Simulation summary

glassy Co0.63Fe0.26B0.11 by r2SCAN meta-GGA (remark: a learned potential made the glass) => harmonic specific heat at 500 K 0.452 J/g·K, harmonic specific heat at 600 K 0.458 J/g·K
Si–C glass (34 at.% Si and 66 at.% C, ρ = 2.610 g/cm³) by r²SCAN+rVV10 (remark: a learned potential made the glass) => harmonic specific heat at 500 K 1.06 J/g·K, harmonic specific heat at 600 K 1.15 J/g·K
Ge0.3Sb0.21Se0.26S0.23 glass by r²SCAN+rVV10 (remark: a learned potential made the glass) => harmonic specific heat at 100 K 0.221 J/g·K, harmonic specific heat at 150 K 0.267 J/g·K, harmonic specific heat at 200 K 0.291 J/g·K, harmonic specific heat at 250 K 0.304 J/g·K, harmonic specific heat at 300 K 0.311 J/g·K, harmonic specific heat at 400 K 0.320 J/g·K
silicon calcium oxynitride glass (Ca/(Si+Ca) = 0.34, N/(N+O) = 0.26) by r²SCAN+rVV10 (remark: a learned potential made the glass) => harmonic specific heat at 500 K 0.915 J/g·K, harmonic specific heat at 600 K 0.967 J/g·K
Sn0.49In0.34Mg0.17O1.66 glass by r²SCAN+rVV10 (remark: a learned potential made the glass) => harmonic specific heat at 100 K 0.165 J/g·K, harmonic specific heat at 150 K 0.248 J/g·K, harmonic specific heat at 200 K 0.313 J/g·K, harmonic specific heat at 250 K 0.361 J/g·K, harmonic specific heat at 300 K 0.397 J/g·K, harmonic specific heat at 400 K 0.441 J/g·K
Zr0.7La0.16Si0.14O1.92 glass by r²SCAN+rVV10 (remark: a learned potential made the glass) => harmonic specific heat at 500 K 0.533 J/g·K, harmonic specific heat at 600 K 0.552 J/g·K
In0.74Zn0.26O1.37 glass by r²SCAN+rVV10 (remark: a learned potential made the glass) => harmonic specific heat at 100 K 0.179 J/g·K, harmonic specific heat at 150 K 0.256 J/g·K, harmonic specific heat at 200 K 0.313 J/g·K, harmonic specific heat at 250 K 0.354 J/g·K, harmonic specific heat at 300 K 0.383 J/g·K, harmonic specific heat at 400 K 0.418 J/g·K
In0.91W0.09Ox glass by r²SCAN+rVV10 (remark: a learned potential made the glass) => harmonic specific heat at 100 K 0.163 J/g·K, harmonic specific heat at 150 K 0.233 J/g·K, harmonic specific heat at 200 K 0.286 J/g·K, harmonic specific heat at 250 K 0.324 J/g·K, harmonic specific heat at 300 K 0.352 J/g·K, harmonic specific heat at 400 K 0.386 J/g·K
Si0.25As0.07Sb0.1Se0.58 glass by r²SCAN+rVV10 (remark: a learned potential made the glass) => harmonic specific heat at 500 K 0.342 J/g·K, harmonic specific heat at 600 K 0.346 J/g·K
a-Fe63B14Co13Ta10 by r2SCAN meta-GGA (remark: a learned potential made the glass) => harmonic specific heat at 500 K 0.378 J/g·K, harmonic specific heat at 600 K 0.383 J/g·K
Al0.71Na0.29O1.21 glass by r²SCAN+rVV10 (remark: a learned potential made the glass) => harmonic specific heat at 500 K 1.04 J/g·K, harmonic specific heat at 600 K 1.09 J/g·K
amorphous Si81Ca19 oxynitride with 14% N by r²SCAN+rVV10 (remark: a learned potential made the glass) => harmonic specific heat at 100 K 0.256 J/g·K, harmonic specific heat at 150 K 0.407 J/g·K, harmonic specific heat at 200 K 0.532 J/g·K, harmonic specific heat at 250 K 0.637 J/g·K, harmonic specific heat at 300 K 0.724 J/g·K, harmonic specific heat at 400 K 0.854 J/g·K
glassy Fe0.75Co0.05B0.1P0.1 by r2SCAN meta-GGA (remark: a learned potential made the glass) => harmonic specific heat at 100 K 0.240 J/g·K, harmonic specific heat at 150 K 0.338 J/g·K, harmonic specific heat at 200 K 0.393 J/g·K, harmonic specific heat at 250 K 0.426 J/g·K, harmonic specific heat at 300 K 0.447 J/g·K, harmonic specific heat at 400 K 0.471 J/g·K
Si0.7La0.25Zr0.05O1.875 glass by r²SCAN+rVV10 (remark: a learned potential made the glass) => harmonic specific heat at 100 K 0.216 J/g·K, harmonic specific heat at 150 K 0.320 J/g·K, harmonic specific heat at 200 K 0.403 J/g·K, harmonic specific heat at 250 K 0.470 J/g·K, harmonic specific heat at 300 K 0.525 J/g·K, harmonic specific heat at 400 K 0.607 J/g·K
Ge0.2Te0.74Se0.06 glass by r²SCAN+rVV10 (remark: a learned potential made the glass) => harmonic specific heat at 500 K 0.217 J/g·K, harmonic specific heat at 600 K 0.218 J/g·K
Ge0.28Si0.06Sb0.07Te0.59 glass by r²SCAN+rVV10 (remark: a learned potential made the glass) => harmonic specific heat at 500 K 0.232 J/g·K, harmonic specific heat at 600 K 0.233 J/g·K